First-principles data

Crystal  Space group  System  Method  Theoretical minimum vertical band gap [eV]
CsBaI3  Pnma  under uniaxial strain of -0.75% in the [001] direction  HSE06@PBE  4.710
antiperovskite Ca3NBi  Pm-3m  -  PBE0@PBE  1.919